Simulation summary

According to BEEF-vdW, an isolated sheet of Sb₃Se₄ (C2/m) (2 ML) has a theoretical E_gap of 0.00 eV.

At the DFT-HSE06 level, the Bᵢ⁰ defect in NbMnAu₂ (P4/mmm) (32-atom host supercell) shows an average DOS within approximately ±0.4 eV of the Fermi level of 0.459 states/eV per atom, a total spin magnetic moment of the cell of 0.000 μB and a largest on-site spin moment of 4.424 μB.

According to DFT-r2SCAN, Hf₆Ta₄AlGaC₄ (Cm) has an average DOS within approximately ±0.4 eV of the Fermi level of 0.532 states/eV per atom.

At the rev-vdW-DF2 level, Cs₂Rb₂K₄PdPt₃Te₈ (P1) (remark: doubtful) shows an electron effective mass m* of 0.47 m_0.